| crystal | symmetry | case | theory | remark | E_surf [J/m^2] |
|---|---|---|---|---|---|
| HfZn3 | No. 139 | (103) surface | r²SCAN | perhaps lowered by a distortion | 1.69 |
| antiperovskite MgCo3C | - | (210) surface | PBEsol | - | 2.71 |
| Tl2RaGeTe4 | No. 121 | (100) surface | r²SCAN | - | 0.23 |
| TaRhCu | No. 63 | (011) surface | r²SCAN | - | 2.19 |
| Nb2Se3 | No. 11 | (10-1) surface | r²SCAN | - | 0.15 |
| Bi2Mg10Te7 | C2 | (10-1) surface | r2SCAN+rVV10 | - | 0.52 |
| LiCaNdF6 | No. 143 | (01-11) surface | r²SCAN | - | 0.72 |
| MoMnC | No. 14 | (11-1) surface | r²SCAN | - | 2.20 |
| OsGaAl | No. 43 | (110) surface | r²SCAN | - | 2.13 |
| Ta4Mn5CoAl2 | P-4m2 | (113) surface | r²SCAN | - | 2.44 |
| Mn4AsPo2 | No. 139 | (001) surface, no spin | r²SCAN | - | 0.05 |
| ZrWN2 | No. 62 | (112) surface | r²SCAN | - | 1.92 |
| LiLa3HfTiO9 | No. 14 | (010) surface | r²SCAN | - | 1.21 |
| TaRe4C5 | Amm2 | (010) surface | r²SCAN | - | 3.36 |
| Cu3V4O12 | No. 204 | (411) surface | r²SCAN | - | 0.72 |
| MnNS | No. 12 | (11-3) surface | r2SCAN+rVV10 | - | 0.41 |
| ZrPd2Pt | No. 63 | (041) surface | r²SCAN | - | 1.95 |
| TaMn2Fe6 | R-3 | (5-1-43) surface | r²SCAN | - | 2.38 |
| Mg2SiO4 | Fd-3m | (110) surface | r²SCAN | - | 1.91 |
| Fe2RhPd | I4/mmm | (100) surface | r²SCAN | - | 1.81 |
| BaPd4Sn12 | No. 204 | (111) surface | r²SCAN | - | 0.69 |
| V3Co2NiSi3 | No. 38 | (122) surface | r²SCAN | - | 2.43 |
| MnFeCo | No. 63 | (010) surface | r²SCAN | - | 1.62 |
| GaTi2SbO8 | No. 13 | (211) surface | r²SCAN | - | 1.23 |
| Cs5Ge2TeS6 | No. 14 | (110) surface | r²SCAN | - | 0.18 |
| Heusler Co2FeSi | - | (331) surface | r2SCAN+rVV10 | - | 2.91 |
| MnPt2 | No. 123 | (102) surface | r²SCAN | - | 1.89 |
| Ni2Th7N5 | No. 65 | (101) surface, no spin | r²SCAN | - | 1.18 |
| RbBaNiIrO6 | R-3m | (10-10) surface | r²SCAN | may be polar | 0.73 |
| Er2RhSi2 | C2/m | (001) surface | r²SCAN | - | 1.40 |
| Ni9Sn | No. 65 | (010) surface | r²SCAN | - | 1.73 |
| As2PoSe2 | No. 166 | (10-17) surface | r2SCAN+D4 | - | 0.42 |